DFT results

At the r²SCAN level, Pd4 Sc3 Ti1 (space group I4/mmm) (+2% biaxial strain in the (001) plane) shows a density of states within about 0.2 eV of the Fermi level of 0.862 states/eV per atom, an energy relative to the unstrained cell of 6.352 meV/atom and a mean in-plane stress, positive in tension of 3.070 GPa.
At the LDA level, Al3 B3 N5 Sb1 (space group Cm) shows a calculated band gap of 0.00 eV.